First-principles data

Q: What does PET-OMat-S (machine-learned potential) give for Fe3GaSi2 (space group P6/mmm)?
A: The average volume per atom is 13.5 Å³ per atom.

Q: What does LDA give for ZrMnZn<sub>4</sub> (space group F-43m)?
A: The net magnetic moment μ is 0.17 Bohr magnetons per atom.

Task: estimate the GGA-PBEsol result for a neutral Ni-on-Ir antisite in IrNi5 (space group P-62m) (36-atom cell).
Answer: DOS near E<sub>F</sub> (about ±0.4 eV) 1.557 states/eV per atom, degree of spin polarisation around E<sub>F</sub> -47.44 % and max. atomic spin moment m<sub>s</sub> 0.748 μB

Q: What does GGA-PBEsol give for the (110) surface plane of half-Heusler HfRuSb (13.2 Å film)?
A: The DOS near E<sub>F</sub> (about ±0.2 eV) is 0.977 states/eV per atom.